Calculations on nonpolar layered hexagonal AlN with its layers held flat and titanium substituting for 8.33% of the cations and carbon for 8.33% of the anions (stress-free, one quasi-random Al44Ti4C4N44 cell) with r²SCAN+rVV10 yield a CN_eff(C) of 4.9 and an average bond distance of C to its bonded neighbors of 1.983 Å.